{"compound": "H-transfer step CH3OH(ad) + hfac(ad) → CH3O(ad) + hfacH(ad) on the (100) facet of Rh", "system": "Hhfac: hexafluoroacetylacetone (enol), hfac: hexafluoroacetylacetonate", "method": "RPBE//rev-vdW-DF2", "remark": "not checked against measurements", "energy change of the surface reaction, each species adsorbed on its own [eV]": -0.11}
{"compound": "silicon (100) surface, initially bare with p(2×2) buckled dimers, after adsorption of 6.8 × 10¹⁴ HBr molecules/cm²", "system": "A = 1.18 nm² per surface cell", "method": "r2SCAN+rVV10", "remark": "a rebuilt layer, which a real surface needn't reach", "no. of broken back bonds (whole cell)": 6}
{"compound": "the aqueous cleavage of the Ge-N bond of GeF3-NH2 (a cluster model of the oxidised surface of a nitride of Ge) by F⁻", "system": "3 further explicit waters, etchant at 1 mol/L, associative path", "method": "DLPNO-CCSD(T)/CBS//B3LYP-D4 plus ωB97M-V/SMD solvation", "remark": "this method missed its lab check", "TS4 Gibbs free energy w.r.t. reactants at infinite separation (Ge–F bond making, 25 °C) [kJ mol⁻¹]": -14.5, "ΔG(INT4) vs. separated reactants (adduct, 25 °C) [kJ mol⁻¹]": -84.0, "Gibbs free energy of the fifth transition state (Ge–N bond cleavage) relative to the separated reactants at 25 °C [kJ mol⁻¹]": -18.4, "ΔG(separated reactants → product complex) at 25 °C [kJ mol⁻¹]": -63.7}
{"compound": "NbP (niobium phosphide)", "space_group": "I4_1md", "system": "freestanding 1.75 nm (112) film, Nb-terminated upper face, dissimilar lower face, 16 atomic layers, I ∥ [1-10] at 300 K", "method": "PBEsol + non-self-consistent spin-orbit coupling on rescaled r2SCAN geometries", "remark": "not checked against measurements; functionals differ widely on its moments", "ballistic-limit G/W (chemical potential shift Δμ = -0.2 eV) [G₀/nm]": 3.81, "ballistic-limit G/W (chemical potential shift Δμ = -0.1 eV) [G₀/nm]": 3.64, "ballistic-limit G/W (chemical potential shift Δμ = +0.1 eV) [G₀/nm]": 3.79, "ballistic-limit G/W (chemical potential shift Δμ = +0.2 eV) [G₀/nm]": 4.36}
{"compound": "m-phase HfO2(001) contacted on both sides by Ti3AlC(001)", "system": "C atom (bonded to 6 Ti at 2.02 to 2.15 Å; 3.0 Å from the defect's centre; 2.1 Å into the electrode from the electrode's other outer plane) at interstitial F (4.1 Å into the electrode from the electrode's outer plane) in a stack", "method": "LAK ΔSCF on r2SCAN geometries", "remark": "atoms' shifts narrowly missed their lab check; one small model of the interface; the stack's own moments are left out", "Fermi-level-referenced C 1s binding energy (calibrated with one measured line) [eV]": 282.06, "ΔE_B(C 1s) relative to the electrode-interior average without the defect [eV]": 0.06}
{"compound": "reactant complex of the gas-phase abstraction Sc(Me-amd)3 + OH → Sc(CH3NC(CH3)NCH2)(Me-amd)2 + H2O", "system": "doublet; Me-amd: N,N'-dimethylacetamidinate", "method": "PBE0-D3(BJ)//ωB97X-D3(BJ)", "remark": "not checked against measurements", "ΔH(298 K) relative to separated reactants [kJ mol⁻¹]": -135.4}
{"compound": "the aqueous cleavage of the Si-O bond of Si(OSiH3)F2-OSiH3 (a cluster model of SiO2) by water", "system": "2 further explicit waters, in pure water, associative path", "method": "DLPNO-CCSD(T)/CBS//B3LYP-D4 plus ωB97M-V/SMD solvation", "remark": "this method missed its lab check", "ΔG(separated reactants → reactant complex) at 25 °C [kJ mol⁻¹]": 32.5, "G(TS1) − G(separated reactants) for Si–O formation at 25 °C [kJ mol⁻¹]": 50.5, "relative free energy ΔG of the adduct IM1 at 25 °C (separated reactants taken as zero) [kJ mol⁻¹]": 34.0, "G_rel of the 2nd TS (H transfer, 25 °C, reference: reactants at infinite separation) [kJ mol⁻¹]": 71.7, "Gibbs free energy of the second intermediate (adduct) relative to the separated reactants at 25 °C [kJ mol⁻¹]": 54.4, "ΔG(separated reactants → adduct IM3) at 25 °C [kJ mol⁻¹]": 57.1}
{"compound": "am-Ga2O3", "system": "O atom (neighbours Ga at 1.84 Å (which has 4 O), Ga at 1.85 Å (4 O), Ga at 2.11 Å (6 O); 3.77 Å from the defect) at an O vacancy (charge +2; the missing O was bonded to 3 Ga; nearest metals Ga at 1.6 Å, Ga at 2.5 Å, Ga at 2.7 Å, Ga at 3.2 Å and Ga at 3.3 Å)", "method": "r2SCAN ΔSCF", "remark": "not checked against measurements; a learned potential made the glass; without the cell's charged background, about 0.2 eV higher per unit of positive charge", "ΔBE(O 1s) relative to the O mean in the defect-free film [eV]": 0.08}
{"compound": "all-amorphous HfO2-on-In3GaZn2O8 stack", "system": "model's only O atom bonded to two Hf, one In and one Zn in the amorphous HfO2 in a stack", "method": "PBEsol on HSE06 geometries", "remark": "atoms' shifts narrowly missed their lab check; one small model of the interface", "initial-state ΔE_B(O 1s) relative to the mean E_B inside amorphous HfO2 [eV]": 0.57}
{"compound": "MoS2 (molybdenum disulphide)", "space_group": "P6_3/mmc", "system": "2H structure, (0001)[2-1-10] shear strain applied, other strain components free to relax", "method": "r2SCAN+rVV10", "small-strain shear modulus [GPa]": 15.5}
{"compound": "reactant complex of the gas-phase reaction Ti(N(CH3)2)4 + SiH3NHSiH3 → Ti(N(SiH3)2)(N(CH3)2)3 + HN(CH3)2", "system": "singlet; second reactant: a molecular model of an imide bridge; surface modeled: silicon nitride", "method": "ωB97X-D3(BJ)", "Ti–N separation for the bond that undergoes scission in the reaction [Å]": 1.93, "Mayer bond order of the Ti–N bond broken in the reaction": 0.81, "H–N separation for the bond that undergoes scission in the reaction [Å]": 1.02, "Mayer bond order of the H–N bond broken in the reaction": 0.85, "r(Ti–N) for the bond made in the reaction [Å]": 3.85, "Mayer bond order (MBO) of the Ti–N bond created during the reaction": 0.00}
{"compound": "non-crystalline Ga-Zn oxide of metal composition Ga:Zn = 2:1", "system": "metal with a share of the trapped electrons at an O vacancy holding one H (charge -1; with two electrons trapped on metals)", "method": "r2SCAN ΔSCF", "remark": "not checked against measurements; a learned potential made the glass; some sites may ionize in a larger cell; some sites include a lasting rearrangement of the glass", "1-standard-deviation spread of the Ga 2p XPS chemical shift over the 40 sites at which that atom is gallium [eV]": 0.24, "1-standard-deviation spread of the Zn 2p XPS chemical shift over the 11 sites at which that atom is zinc [eV]": 0.32}
{"compound": "cleavage of hydrogen from surface-bound H2O, with OH and H both staying adsorbed, on NiAl(100) terminated by aluminum", "method": "rev-vdW-DF2", "O-H bond length in the transition state (breaking bond) [Å]": 1.28, "imaginary frequency of the transition state (magnitude, rigid slab) [cm⁻¹]": 1350, "transition-state net Bader charge of the adsorbate [e]": -0.74, "ZPE correction to the forward barrier [eV]": -0.17}
{"compound": "non-crystalline In-Ga oxide of metal composition In:Ga = 1:2", "system": "O atom (neighbours Ga at 1.85 Å (which has 4 O), Ga at 1.86 Å (4 O), In at 2.11 Å (5 O)), no defects, quench #8, broadening = 1 eV, energy calibrated to expt. ZnO peak", "method": "r2SCAN with half a core hole", "remark": "such values missed their lab check; a learned potential made the glass", "photon energy at which the O K-edge absorption cross section first reaches 0.25 Mb [eV]": 532.79, "spectral centroid E_c of the oxygen K-edge absorption in the range 528 to 548 eV [eV]": 539.11, "X-ray absorption peak energy E_p (O K edge, 1st of 4 peaks) [eV]": 534.8, "O K-edge NEXAFS peak energy (2nd peak out of 4) [eV]": 537.3, "hν at O K-edge XAS peak 3 of 4 [eV]": 542.2, "O K-edge XANES peak energy (peak 4 of 4) [eV]": 546.6}
{"compound": "amorphous multicomponent oxide with In, Ga and Zn cations in a mole ratio of 2:3:1", "system": "Zn atom (bonded to 4 O; 3.56 Å from the defect) at an O vacancy with one H 2.0 Å away (charge -1; as H on metal; the missing O was bonded to 1 In and 2 Ga; the metals nearest to the vacant site are In at 1.5 Å, Ga at 2.0 Å, Ga at 2.6 Å, Zn at 3.3 Å and Ga at 3.4 Å)", "method": "LAK on r2SCAN geometries", "remark": "such values missed their lab check; a learned potential made the glass; it may ionize in a larger cell; metals trap two of the electrons, and in HSE06 such forms are almost never as stable as charge +1", "⁶⁷Zn quadrupole coupling C_Q (eQV_zz/h) [MHz]": -24.2}
{"compound": "amorphous In-Zn oxide (In:Zn = 1:3)", "system": "Zn atom (bonded to 4 O; 2.83 Å from the defect) at an O vacancy with one H 2.5 Å away (charge -1; as H on metal; the missing O was bonded to 1 In and 3 Zn; the metals nearest to the vacant site are Zn at 1.5 Å, Zn at 1.7 Å, In at 2.1 Å, Zn at 2.1 Å and Zn at 3.1 Å)", "method": "LAK on r2SCAN geometries", "remark": "such values missed their lab check; a learned potential made the glass; it may ionize in a larger cell; metals trap two of the electrons, and in HSE06 such forms are almost never as stable as charge +1", "⁶⁷Zn quadrupole coupling C_Q (eQV_zz/h) [MHz]": 22.2}